Calculated properties

Compound & Space group & Theory & Remark & Alloy formation enthalpy from the Pm-3m parent compounds PdAl and RuAl [meV/atom] \\
\hline
RuPdAl2 & P4/mmm & RPA@r2SCAN & doubtful: the cell and its end members may not have kept one structure & -88.45 \\